Computed values

Task: estimate the harmonic transition-state theory on rev-vdW-DF2 result for the formation of Al(CH3CH(CH2)CH3)* and Cl* from Al(CH3CH(CH2)CH3)Cl* on the Al-terminated (100) facet of NiAl (remark: this method missed its lab check on barriers).
Answer: log10(k1/s⁻¹), forward step, T = 200 °C 11.5, log10(k1/s⁻¹), forward step, T = 300 °C 11.7, log10(k1/s⁻¹), forward step, T = 400 °C 11.9 and log10(k_rev/s⁻¹) at 300 °C, per site at unit coverages 7.1

Q: What does r2SCAN+rVV10 give for a bilayer of GaSe-type Ga2SSe (S-Ga-Ga-Se from the bottom) on GaSe in AbbA BaaB stacking (stacking sequence read from the bottom up, capital letters denote anions, lattice-matched by strain) (remark: not checked against measurements)?
A: The interlayer distance between facing atomic planes is 3.270 Å, the change in electrostatic potential from the bottom vacuum to the top vacuum is 203.7 mV, the rigid-layer shear (C) mode frequency is 13.4 1/cm, the rigid-layer breathing mode frequency is 26.2 1/cm and the net electron gain of the top layer from the bottom layer is 0.40 ×10¹² cm⁻².

Q: What does r2SCAN+rVV10 give for the band of the skeletal bend at N bonded to two C and Ta (mixed with the Ta-N stretch of N bonded to two C and Ta; rock of CH3 bonded to N; one mode per cell) at the reacting site after the step Ta(NMe2)5 → Ta(NMe2)4* + NMe2* on clean Ru(0001) surface (1.0 nm² per periodic cell) (remark: such values missed their lab check in r2SCAN+rVV10; the product may have lower forms)?
A: The harm. freq. is 528 1/cm and the harmonic frequency with H replaced by D is 450 1/cm.

Q: What does r2SCAN+rVV10 give for initially bare Nb(110), after adsorbing 9.8 F per nm² (0.92 nm² cell)?
A: The ⟨q_Bader⟩ before modification, surface Nb sites taking up 2 added F is -0.10 e, the mean net atomic charge (Bader) after modification, surface Nb with 2 added F neighbours is 0.43 e, the initial mean bond distance to back-bonded Nb neighbors, intact bonds, for surface Nb that takes up 2 added F is 2.827 Å and the dbb(Nb–Nb), mean over intact back bonds, after modification, surface Nb bonded to 2 added F is 2.844 Å.

Task: estimate the HSE result for polar orthorhombic (Pca21) HfO2 with Pr on 18.8% of the cation sites and compensating vacancies on 4.69% of the O sites (stress-free, one quasi-random Hf26Pr6O61 cell) (remark: not checked against measurements; the polar phase is strongly distorted).
Answer: ε∞ (mean) 4.30

Q: What does HSE give for interstitial O atom in the vicinity of the SiO2/Si3N4 interface (1.4 Å deep in the amorphous Si3N4 measured from interface #2, number of Si bonds 2 for charge +2 e and 2 for charge -2 e) (remark: one site in one model; the glass itself may hold the carrier; includes a wider rearrangement of the stack; the defect moves or rebonds away from this site; not converged with the cell's size; its depth differs with its charge; this method missed its lab check)?
A: The thermodynamic transition level ε(+2/+1) relative to the valence band maximum of amorphous Si3N4 is 0.17 eV, the trap depth below the conduction band of amorphous Si3N4, +2/+1 transition is 4.28 eV, the thermodynamic transition level ε(+2/+1) relative to the valence band maximum of amorphous SiO2 is 2.50 eV and the trap depth below the conduction band of amorphous SiO2, +2/+1 transition is 4.97 eV.

Q: What does HSE06-D3(BJ)//r2SCAN+rVV10 with a ωB97M-V cluster correction give for the reaction O-WCl4* + Si2H6 → O-WHCl3* + SiH2(SiH3)Cl (ligand swap with a co-reactant; following O-H* + WCl5 → O-WCl4* + HCl; the grafted W is bonded to one O and one OH of the surface) on α-cristobalite SiO2(101) with 4.9 single silanols per nm² (1.63 nm² cell) (remark: not checked against measurements; the reference surface relaxed to a lower form)?
A: The barrier height referenced to the adsorbed state is 0.96 eV, the TS energy vs. separated reactants is 0.52 eV, the reverse reaction barrier relative to the adsorbed product state is 0.90 eV and the overall kinetic barrier for reaction and desorption (largest cumulative climb between any state and a later one) is 0.96 eV.

Q: What does r²SCAN give for substitutional Ti on the Al sublattice at the NiAl(110)/N-terminated wurtzite AlN(000-1) coincidence interface (0.93 nm² of interface per solute atom, surface cell ratio 8:11, relative rotation 12.4°, residual AlN strain 3.7% / -2.7%) (remark: not checked against measurements; an idealized interface, with no sites tried inside the AlN)?
A: The E_seg at the most stable segregation site, relative to a substitutional site in bulk NiAl (negative if bound) is -0.84 eV.